DFT results

[DFT-PBEsol] LaFe5Al7 (C2), Zn_Al (next to 7 Al, 6 Fe and 1 La), 1/14 substitution: substitutional energy = 0.7 eV